Relaxed structures from a DFT study of Bi on Al's site in InAl3As4 (P-43m)

They can include metastable forms and reference structures, such as a clean host or a free molecule. Learned potentials proposed many of the starting structures, and made any amorphous part.

A periodic cell (Al35As48BiIn12, charge +1, atomic moments summing to 0.5 μB), relaxed in r2SCAN:
96
Lattice="5.7807 11.5614 5.7807 5.7807 5.7807 -11.5614 -5.7807 11.5614 -5.7807" pbc="T T T"
As 1.506 15.831 -13.066
Al 2.899 14.452 -11.556
In 0.033 17.295 -11.504
Al 2.95 20.204 -11.504
As 4.105 10.231 -10.238
As 1.491 13.092 -10.068
As 4.285 15.837 -10.062
As -1.516 15.818 -10.039
As 1.514 18.848 -10.038
As 4.304 21.632 -10.04
Bi 5.783 8.67 -8.677
Al 0.009 14.458 -8.674
Al 5.784 14.456 -8.669
Al 2.901 17.326 -8.665
Al 0.003 20.233 -8.66
Al 5.782 20.22 -8.674
Al 2.89 23.114 -8.661
Al 5.787 26.003 -8.675
Al 2.831 11.61 -8.649
As 1.502 10.051 -7.284
As -1.48 13.06 -7.324
As 4.264 13.079 -7.294
As 1.506 15.836 -7.286
As 7.283 15.836 -7.282
As 4.27 18.849 -7.296
As 1.504 21.616 -7.28
As 7.262 21.626 -7.308
As 4.269 24.639 -7.295
As 4.091 7.119 -7.121
As 7.457 10.229 -7.114
In -0.013 5.796 -5.778
In 0.007 11.578 -5.781
Al -2.818 14.473 -5.839
Al 2.885 14.456 -5.775
Al 8.668 14.452 -5.782
In 5.77 17.342 -5.787
In 0.01 17.353 -5.792
Al 2.896 20.228 -5.784
Al 8.613 20.201 -5.839
In 5.775 23.131 -5.787
Al 2.887 26.004 -5.779
Al 2.83 8.691 -5.716
In 5.742 11.629 -5.721
As -4.085 12.896 -4.449
As -1.471 10.034 -4.298
As 4.275 10.054 -4.267
As 1.515 13.064 -4.269
As -1.489 15.837 -4.282
As 4.279 15.832 -4.281
As 10.062 15.832 -4.277
As 1.52 18.84 -4.284
As 7.286 18.844 -4.274
As 4.287 21.615 -4.287
As 1.486 7.274 -4.238
As 7.298 13.091 -4.243
Al 2.897 5.774 -2.886
Al 0.002 8.671 -2.88
Al -2.821 11.494 -2.867
Al 2.881 11.55 -2.877
Al 5.758 14.444 -2.877
Al 0.015 14.451 -2.889
Al 2.892 17.329 -2.897
Al 8.604 17.271 -2.912
Al -2.82 17.393 -2.913
Al 0.026 20.233 -2.915
Al 5.776 20.228 -2.893
Al 2.901 23.114 -2.906
As 1.508 4.267 -1.509
As -1.527 7.307 -1.531
As 4.271 7.289 -1.512
As 1.502 10.049 -1.495
As -1.503 13.07 -1.514
As 4.257 13.062 -1.507
As 1.508 15.837 -1.503
As 7.247 15.813 -1.482
As 4.267 18.848 -1.519
As -1.475 18.885 -1.507
As 1.526 21.602 -1.531
In 0.044 5.848 -0.061
Al 2.903 8.675 0.001
In 0.01 11.565 0.004
In 5.78 11.571 -0.004
Al 2.886 14.446 0.002
In 0.013 17.351 -0.006
Al 2.895 20.224 -0.006
As 1.518 7.296 1.513
As 4.288 10.057 1.5
As 1.512 13.063 1.512
As 7.291 13.063 1.509
As 4.276 15.833 1.497
As 1.518 18.85 1.506
Al 2.89 11.543 2.882
Al 5.785 14.451 2.876
Al 2.893 17.33 2.88
As 4.27 13.072 4.253
In 5.75 11.512 5.713

A periodic cell (Al17As24BiIn6, charge +2), relaxed in HSE06 with forces of up to 0.13 eV/Å left:
48
Lattice="-5.7807 -5.7807 5.7807 -5.7807 5.7807 5.7807 -5.7807 0 -11.5614" pbc="T T T"
As -7.399 1.374 -7.15
Al -8.624 -2.835 -5.826
In -5.712 -0.06 -5.72
Al -8.721 2.946 -5.733
As -9.944 -4.407 -4.409
As -7.285 -1.519 -4.253
As -10.07 1.503 -4.268
Bi -11.564 -2.894 -2.892
Al -2.892 -0.016 -2.889
Al -8.615 0.055 -2.925
Al -11.565 2.9 -2.891
Al -5.774 2.883 -2.878
As -7.277 -4.274 -1.497
As -4.271 -1.505 -1.501
As -13.058 1.504 -1.511
As -7.274 1.515 -1.489
As -10.053 4.258 -1.506
As -9.946 -1.385 -1.379
In -5.775 -0.014 -0.011
Al -8.665 2.888 0.009
Al -8.616 -2.938 0.06
In -11.601 0.06 0.067
As -10.054 -4.277 1.524
As -13.054 -1.514 1.514
As -7.277 -1.488 1.514
As -10.045 1.52 1.522
As -4.29 1.507 1.499
As -7.292 4.28 1.501
Al -2.943 -0.04 2.832
Al -5.794 -2.896 2.877
Al -8.674 -0.002 2.891
Al -11.547 2.887 2.913
Al -5.802 2.887 2.868
Al -14.401 -0.041 2.95
As -7.291 -4.276 4.259
As -10.067 -1.493 4.266
As -4.289 -1.515 4.266
As -7.302 1.52 4.26
As -4.278 4.259 4.252
Al -8.73 -2.94 5.724
In -5.741 0.061 5.71
In -5.847 5.722 5.717
In -11.567 -0.013 5.786
Al -8.68 2.888 5.775
As -7.399 -1.381 7.158
As -10.074 1.515 7.27
As -7.29 4.262 7.287
Al -8.733 0.056 8.707

A periodic cell (Al17As24BiIn6, charge +1, net moment 1 μB), relaxed in HSE06:
48
Lattice="-5.7807 -5.7807 5.7807 -5.7807 5.7807 5.7807 -5.7807 0 -11.5614" pbc="T T T"
As -7.442 1.336 -7.128
Al -8.61 -2.864 -5.819
In -5.732 -0.054 -5.73
Al -8.724 2.917 -5.745
As -9.895 -4.441 -4.434
As -10.072 1.503 -4.259
As -7.278 -1.521 -4.247
Bi -11.56 -2.892 -2.893
Al -5.766 -2.888 -2.862
Al -2.886 -0.011 -2.894
Al -8.6 0.064 -2.908
Al -11.559 2.901 -2.894
As -7.275 -4.276 -1.498
As -4.267 -1.499 -1.5
As -13.043 1.504 -1.526
As -7.248 1.539 -1.5
As -10.047 4.271 -1.514
As -9.882 -1.345 -1.35
In -5.776 -0.005 -0.011
Al -8.662 2.898 -0.003
Al -8.601 -2.909 0.056
In -11.577 0.057 0.052
As -10.039 -4.279 1.505
As -13.04 -1.529 1.49
As -7.263 -1.48 1.532
As -10.045 1.539 1.521
As -4.28 1.504 1.493
As -7.283 4.285 1.493
Al -11.536 -2.889 2.875
Al -5.798 -2.891 2.897
Al -14.386 -0.047 2.917
Al -8.667 0.021 2.887
Al -2.949 -0.047 2.856
Al -5.789 2.892 2.857
As -10.066 -1.484 4.242
As -4.273 4.258 4.241
As -7.295 -4.279 4.268
As -4.291 -1.533 4.282
As -7.29 1.538 4.256
Al -8.73 -2.911 5.723
In -5.753 0.055 5.719
In -5.817 5.729 5.722
In -11.554 -0.006 5.779
Al -8.671 2.897 5.78
As -7.446 -1.345 7.124
As -10.084 1.536 7.275
As -7.285 4.274 7.286
Al -8.73 0.062 8.683

A periodic cell (Al17As24BiIn6), relaxed in HSE06:
48
Lattice="-5.7807 -5.7807 5.7807 -5.7807 5.7807 5.7807 -5.7807 0 -11.5614" pbc="T T T"
As -7.482 1.301 -7.116
Al -8.611 -2.898 -5.802
Al -8.736 2.88 -5.756
In -5.76 -0.055 -5.739
As -9.871 -4.471 -4.438
As -7.28 -1.529 -4.236
As -10.083 1.498 -4.245
Bi -11.566 -2.884 -2.886
Al -5.776 -2.892 -2.852
Al -2.892 -0.014 -2.891
Al -8.601 0.061 -2.885
Al -11.566 2.895 -2.891
As -7.282 -4.285 -1.494
As -4.276 -1.499 -1.491
As -13.045 1.498 -1.532
As -7.236 1.555 -1.508
As -10.049 4.272 -1.517
As -9.835 -1.325 -1.321
In -11.562 0.039 0.036
In -5.792 -0.003 -0.003
Al -8.668 2.897 -0.008
Al -8.598 -2.889 0.058
As -10.036 -4.288 1.493
As -13.039 -1.553 1.47
As -1.514 -1.504 1.514
As -10.057 1.547 1.522
As -4.286 1.495 1.497
As -7.286 4.283 1.491
As -7.262 -1.478 1.558
Al -11.529 -2.888 2.852
Al -5.817 -2.893 2.926
Al -14.38 -0.06 2.892
Al -2.969 -0.062 2.888
Al -8.673 0.035 2.89
Al -5.791 2.889 2.856
As -10.078 -1.482 4.223
As -4.28 4.25 4.236
As -7.311 -4.289 4.287
As -4.307 -1.56 4.306
As -7.29 1.545 4.261
Al -8.746 -2.892 5.727
In -5.777 0.038 5.739
In -5.8 5.729 5.735
In -11.55 -0.005 5.779
Al -8.677 2.897 5.792
As -7.505 -1.325 7.101
As -10.107 1.549 7.288
Al -8.741 0.059 8.666

A periodic cell (Al17As24BiIn6, charge -1, net moment 1 μB), relaxed in HSE06 with forces of up to 0.12 eV/Å left:
48
Lattice="-5.7807 -5.7807 5.7807 -5.7807 5.7807 5.7807 -5.7807 0 -11.5614" pbc="T T T"
As -7.307 -1.511 -10.03
As -7.613 1.257 -7.112
Al -8.6 -2.884 -5.813
In -5.786 -0.005 -5.785
Al -8.746 2.887 -5.758
In -11.599 -0.028 -5.736
As -9.819 -4.526 -4.531
As -10.089 1.514 -4.252
As -7.26 -1.519 -4.242
Al -5.777 -2.892 -2.853
Al -2.9 -0.017 -2.891
Al -8.569 0.112 -2.916
Al -11.557 2.888 -2.883
Bi -11.263 -3.179 -2.607
As -7.284 -4.289 -1.499
As -4.283 -1.501 -1.482
As -13.053 1.509 -1.549
As -7.209 1.586 -1.518
As -10.049 4.282 -1.517
As -9.773 -1.209 -1.316
Al -8.62 -2.863 0.019
In -5.811 -0.006 0.003
In -11.575 0.058 0.025
Al -8.673 2.894 -0.011
As -10.023 -4.285 1.476
As -13.013 -1.57 1.473
As -10.054 1.542 1.532
As -4.297 1.498 1.489
As -7.285 4.274 1.499
As -7.267 -1.502 1.565
Al -11.482 -2.879 2.857
Al -5.822 -2.915 2.939
Al -14.378 -0.058 2.869
Al -3.032 -0.09 2.885
Al -8.652 0.035 2.903
Al -5.784 2.879 2.874
As -4.287 4.262 4.234
As -7.35 -4.274 4.294
As -4.343 -1.579 4.324
As -10.033 -1.484 4.255
As -7.268 1.524 4.295
In -5.841 5.724 5.721
Al -8.688 -2.84 5.811
In -11.547 -0.008 5.78
Al -8.675 2.89 5.797
As -7.343 -1.491 7.309
As -10.095 1.538 7.299
Al -8.699 0.014 8.63

A periodic cell (Al17As24BiIn6, charge -2), relaxed in HSE06 with forces of up to 0.11 eV/Å left:
48
Lattice="-5.7807 -5.7807 5.7807 -5.7807 5.7807 5.7807 -5.7807 0 -11.5614" pbc="T T T"
As -7.609 1.288 -7.136
Al -8.596 -2.861 -5.828
In -5.761 0.039 -5.827
Al -8.749 2.897 -5.777
As -9.778 -4.533 -4.567
As -7.239 -1.502 -4.264
As -10.11 1.519 -4.292
As -13.08 -1.557 -4.179
Al -8.575 0.132 -2.959
Al -5.777 -2.889 -2.858
Al -2.888 -0.018 -2.86
Al -11.559 2.877 -2.89
Bi -11.013 -3.338 -2.404
As -13.082 1.511 -1.575
As -7.262 -4.296 -1.501
As -4.291 -1.498 -1.47
As -7.207 1.582 -1.533
As -10.048 4.255 -1.519
As -9.728 -1.12 -1.279
Al -8.695 -2.913 -0.045
In -5.841 -0.016 0.017
In -11.615 0.069 0.014
Al -8.677 2.87 -0.018
As -10.018 -4.307 1.512
As -13.026 -1.571 1.479
As -7.315 -1.536 1.542
As -1.536 -1.505 1.533
As -10.066 1.536 1.528
As -4.304 1.503 1.473
As -7.291 4.273 1.496
Al -11.484 -2.884 2.849
Al -5.841 -2.889 2.942
Al -3.039 -0.072 2.887
Al -14.401 -0.035 2.881
Al -8.657 0.028 2.895
Al -5.782 2.883 2.873
As -10.035 -1.49 4.25
As -7.355 -4.252 4.314
As -4.359 -1.554 4.325
As -7.275 1.528 4.286
In -5.845 5.741 5.732
Al -8.676 -2.785 5.84
In -5.886 -0.06 5.849
In -11.533 -0.009 5.785
Al -8.684 2.889 5.796
As -10.111 1.558 7.308
Al -8.696 -0.008 8.57
As -10.077 -1.496 10.007

A periodic cell (Al17As24BiIn6, charge +2), relaxed in DD-RSH-CAM:
48
Lattice="-5.7807 -5.7807 5.7807 -5.7807 5.7807 5.7807 -5.7807 0 -11.5614" pbc="T T T"
As -7.402 1.372 -7.147
Al -8.624 -2.834 -5.826
In -5.711 -0.06 -5.72
Al -8.722 2.946 -5.734
As -9.942 -4.41 -4.412
As -7.286 -1.52 -4.252
As -10.069 1.504 -4.267
Bi -11.564 -2.894 -2.891
Al -2.892 -0.016 -2.889
Al -8.615 0.055 -2.925
Al -11.565 2.9 -2.891
Al -5.774 2.883 -2.877
As -7.278 -4.272 -1.498
As -4.27 -1.506 -1.502
As -13.059 1.504 -1.512
As -7.275 1.515 -1.489
As -10.052 4.257 -1.508
As -9.943 -1.383 -1.377
In -5.774 -0.013 -0.011
Al -8.665 2.889 0.009
Al -8.616 -2.938 0.059
In -11.602 0.061 0.067
As -10.053 -4.276 1.525
As -13.055 -1.515 1.515
As -7.277 -1.488 1.514
As -10.044 1.52 1.522
As -4.289 1.508 1.5
As -7.293 4.28 1.501
Al -2.943 -0.04 2.832
Al -5.794 -2.896 2.877
Al -8.674 -0.002 2.891
Al -11.546 2.887 2.913
Al -5.802 2.888 2.868
Al -14.402 -0.041 2.95
As -7.292 -4.275 4.258
As -10.066 -1.494 4.266
As -4.288 -1.516 4.265
As -7.303 1.52 4.26
As -4.277 4.257 4.251
Al -8.729 -2.94 5.724
In -5.74 0.061 5.709
In -5.848 5.721 5.716
In -11.567 -0.013 5.786
Al -8.679 2.889 5.775
As -7.402 -1.379 7.156
As -10.073 1.516 7.271
As -7.291 4.261 7.287
Al -8.733 0.056 8.707

A periodic cell (Al17As24BiIn6, charge +1, net moment 1 μB), relaxed in DD-RSH-CAM:
48
Lattice="-5.7807 -5.7807 5.7807 -5.7807 5.7807 5.7807 -5.7807 0 -11.5614" pbc="T T T"
As -7.455 1.325 -7.122
Al -8.604 -2.862 -5.819
In -5.726 -0.05 -5.728
Al -8.728 2.92 -5.748
As -9.884 -4.447 -4.442
As -10.07 1.506 -4.256
As -7.274 -1.522 -4.245
Bi -11.555 -2.889 -2.885
Al -5.763 -2.888 -2.861
Al -2.887 -0.016 -2.894
Al -8.6 0.063 -2.911
Al -11.56 2.905 -2.896
As -7.271 -4.277 -1.502
As -4.271 -1.496 -1.497
As -13.047 1.505 -1.534
As -7.251 1.541 -1.503
As -10.045 4.266 -1.515
As -9.873 -1.335 -1.336
In -5.782 -0.001 -0.006
Al -8.662 2.896 -0.004
Al -8.595 -2.914 0.056
In -11.585 0.059 0.055
As -10.032 -4.275 1.511
As -13.043 -1.536 1.494
As -7.264 -1.482 1.536
As -10.043 1.54 1.521
As -4.282 1.507 1.497
As -7.285 4.283 1.492
Al -11.533 -2.889 2.877
Al -5.796 -2.892 2.897
Al -2.952 -0.051 2.852
Al -14.384 -0.05 2.919
Al -8.665 0.023 2.887
Al -5.791 2.893 2.857
As -10.066 -1.48 4.239
As -4.277 4.258 4.238
As -7.301 -4.275 4.26
As -4.289 -1.538 4.28
As -7.287 1.536 4.256
Al -8.736 -2.913 5.72
In -5.746 0.052 5.721
In -5.823 5.735 5.718
In -11.553 -0.005 5.782
Al -8.671 2.896 5.776
As -7.454 -1.344 7.116
As -10.08 1.538 7.275
As -7.288 4.27 7.284
Al -8.733 0.059 8.683

A periodic cell (Al17As24BiIn6), relaxed in DD-RSH-CAM:
48
Lattice="-5.7807 -5.7807 5.7807 -5.7807 5.7807 5.7807 -5.7807 0 -11.5614" pbc="T T T"
As -10.082 -1.566 -7.255
As -7.49 1.293 -7.114
Al -8.603 -2.899 -5.801
Al -8.738 2.882 -5.756
In -5.752 -0.052 -5.731
As -9.865 -4.474 -4.439
As -7.277 -1.53 -4.234
As -10.081 1.496 -4.243
Bi -11.566 -2.884 -2.882
Al -2.894 -0.021 -2.891
Al -8.598 0.06 -2.889
Al -11.564 2.899 -2.893
Al -5.776 -2.892 -2.849
As -7.279 -4.289 -1.494
As -4.28 -1.499 -1.488
As -13.047 1.499 -1.542
As -7.24 1.559 -1.512
As -10.05 4.27 -1.516
As -9.827 -1.319 -1.315
In -11.572 0.041 0.037
In -5.801 0 -0.002
Al -8.671 2.895 -0.009
Al -8.591 -2.891 0.057
As -10.026 -4.283 1.498
As -13.04 -1.559 1.474
As -1.515 -1.507 1.511
As -10.062 1.549 1.52
As -4.287 1.495 1.5
As -7.289 4.28 1.488
As -7.267 -1.478 1.563
Al -11.525 -2.889 2.852
Al -5.819 -2.892 2.929
Al -14.376 -0.064 2.897
Al -2.971 -0.068 2.882
Al -8.671 0.043 2.888
Al -5.792 2.892 2.853
As -10.073 -1.48 4.214
As -4.282 4.25 4.236
As -7.321 -4.283 4.28
As -7.286 1.548 4.261
Al -8.754 -2.893 5.727
In -5.77 0.037 5.737
In -5.808 5.734 5.731
In -11.545 -0.01 5.78
Al -8.676 2.896 5.789
As -7.509 -1.325 7.101
As -10.106 1.555 7.289
Al -8.747 0.059 8.666

A periodic cell (Al17As24BiIn6, charge -1, net moment 1 μB), relaxed in DD-RSH-CAM:
48
Lattice="-5.7807 -5.7807 5.7807 -5.7807 5.7807 5.7807 -5.7807 0 -11.5614" pbc="T T T"
As -7.308 -1.511 -10.028
As -7.621 1.255 -7.114
Al -8.596 -2.883 -5.814
In -5.785 -0.002 -5.787
Al -8.749 2.888 -5.758
In -11.595 -0.029 -5.735
As -9.815 -4.527 -4.532
As -10.088 1.515 -4.25
As -7.258 -1.518 -4.244
Al -5.777 -2.892 -2.853
Al -2.9 -0.019 -2.89
Al -8.565 0.115 -2.918
Al -11.557 2.889 -2.882
Bi -11.275 -3.169 -2.615
As -13.054 1.509 -1.551
As -7.285 -4.288 -1.499
As -4.283 -1.503 -1.482
As -7.209 1.588 -1.518
As -10.048 4.282 -1.518
As -9.769 -1.207 -1.316
Al -8.618 -2.863 0.02
In -5.812 -0.007 0.002
In -11.578 0.058 0.026
Al -8.674 2.894 -0.011
As -10.021 -4.284 1.477
As -13.013 -1.572 1.474
As -10.054 1.542 1.531
As -4.298 1.498 1.489
As -7.286 4.274 1.499
As -7.267 -1.502 1.568
Al -11.48 -2.878 2.858
Al -5.822 -2.917 2.938
Al -14.375 -0.06 2.87
Al -3.038 -0.094 2.882
Al -8.651 0.036 2.904
Al -5.785 2.879 2.875
As -4.288 4.263 4.235
As -7.351 -4.273 4.293
As -4.343 -1.584 4.324
As -10.029 -1.485 4.255
As -7.267 1.523 4.298
In -5.844 5.725 5.721
Al -8.688 -2.841 5.812
In -11.546 -0.009 5.78
Al -8.675 2.891 5.797
As -7.341 -1.493 7.312
As -10.093 1.538 7.299
Al -8.7 0.013 8.632

A periodic cell (Al17As24BiIn6, charge -2), relaxed in DD-RSH-CAM with forces of up to 0.10 eV/Å left:
48
Lattice="-5.7807 -5.7807 5.7807 -5.7807 5.7807 5.7807 -5.7807 0 -11.5614" pbc="T T T"
As -7.617 1.288 -7.14
Al -8.592 -2.859 -5.83
In -5.763 0.04 -5.828
Al -8.752 2.9 -5.778
As -9.774 -4.533 -4.568
As -7.238 -1.501 -4.264
As -10.11 1.519 -4.292
As -13.074 -1.565 -4.169
Al -8.572 0.135 -2.962
Al -5.776 -2.89 -2.859
Al -2.887 -0.019 -2.859
Al -11.558 2.878 -2.889
Bi -11.022 -3.331 -2.409
As -13.083 1.511 -1.578
As -7.265 -4.295 -1.502
As -4.29 -1.499 -1.471
As -7.207 1.583 -1.534
As -10.047 4.257 -1.519
As -9.723 -1.118 -1.28
Al -8.692 -2.912 -0.042
In -5.843 -0.016 0.017
In -11.619 0.069 0.013
Al -8.677 2.87 -0.018
As -10.016 -4.308 1.512
As -13.026 -1.574 1.478
As -7.316 -1.535 1.545
As -1.537 -1.506 1.535
As -10.065 1.534 1.526
As -4.305 1.505 1.472
As -7.292 4.272 1.497
Al -11.482 -2.884 2.849
Al -5.841 -2.89 2.941
Al -3.045 -0.075 2.884
Al -14.398 -0.038 2.88
Al -8.656 0.029 2.897
Al -5.782 2.884 2.874
As -7.357 -4.249 4.314
As -4.359 -1.557 4.326
As -10.032 -1.491 4.25
As -7.273 1.527 4.289
In -5.849 5.742 5.732
Al -8.674 -2.784 5.842
In -11.534 -0.009 5.784
Al -8.684 2.889 5.796
In -5.885 -0.064 5.852
As -10.11 1.558 7.308
Al -8.696 -0.01 8.569
As -10.077 -1.494 10.007
